Simulation summary

According to DFT-LDA, a substitutional arsenic impurity at the oxygen site (As_O) in geikielite (MgO3Ti) (1-in-24 replacement) has a total magnetization of the cell of 1 Bohr magnetons and a highest spin magnetic moment among all atomic sites of 0.733 Bohr magnetons.

At the DFT (PBEsol) level, a substitutional antimony impurity at the germanium site (Sb_Ge) (site 2 of 3) in orthorhombic calcium platinum palladium germanide (Ca2Pt3PdGe4) (space group No. 21) (1-in-12 replacement) shows a ΔE_sub of 0.49 eV.

At the MS1 level, a substitutional antimony impurity at the sulfur site (Sb_S) in orthorhombic Mg4STe3 (space group No. 31) (1-in-4 replacement) shows a calculated max. energy gap near EF of 2.110 eV and a calculated electronic gap between occupied and empty levels of 0.579 eV.

According to HSE06 hybrid DFT, the (10-10) facet of trigonal cesium potassium sodium telluride (CsKNa2Te2) (space group No. 164) (9.3 Å slab) has a valence band maximum below the vacuum level of 4.27 eV.

According to HSE06 hybrid DFT, a (110)-cut slab of intermetallic Rh5CoAl4 (roughly 8 angstroms thick) has a calculated bandgap of 0.00 eV.

According to r2SCAN+D3(BJ)-ATM, the tetragonal Al2AsP(110) surface (space group No. 122) (7.9 Å slab) has an electron affinity of 4.22 eV.

According to r2SCAN+rVV10, the hexagonal intermetallic NiSn(11-20) surface (space group No. 194) (13.7 Å slab) has a specific surface energy of 1.61 J/m2.

At the r2SCAN+rVV10 level, a neutral tellurium vacancy defect (Vac_Te) (next to 3 W) in monoclinic Se5TaTe3W3 (space group No. 6) (24-atom supercell, referenced to the pure elements) shows a formation energy of 3.05 eV.

According to DFT-LDA, C substituting for S (site 4 of 4) in Ta2CuS4 (space group P3m1) (1 in 16) has an electronic DOS in a window of about ±0.4 eV centered on the Fermi energy of 0.426 states/eV per atom.

According to MEAM (force field), orthorhombic intermetallic VPd5 (space group No. 65) (remark: without LO-TO splitting) has a top zone-centre optical mode of 249 cm^-1.

At the r2SCAN meta-GGA level, a neutral oxygen vacancy defect (Vac_O) (site 4 of 4) in orthorhombic lanthanum copper oxide (La3CuO6) (space group No. 36) (supercell size: 40 atoms) shows a total magnetization of the cell of 6 Bohr magnetons and a highest spin magnetic moment among all atomic sites of 0.890 Bohr magnetons.

At the vdW-DF3-opt2 level, trigonal Ge4Se3TeZn4 (space group No. 156) shows a calculated bandgap of 0.00 eV.